First-principles data

formula; case; theory; highest occupied orbital energy of the initial slab on the absolute vacuum scale [eV]; LUMO level of the slab before the etch step (E_vac = 0) [eV]; Δμz per cell (TS − initial surface, z pointing out of the surface) [e Å]
hydroxylated (101) face of α-cristobalite (SiO2) bearing 4.9 Q³ silanols per nm²; etch step (*O)3Si(NH2) + HCl(g) → (*O)2SiCl(NH2) + *OH (HCl breaking the Si-O back bond), 1.63 nm² supercell; r²SCAN+rVV10; -7.46; -1.41; -0.17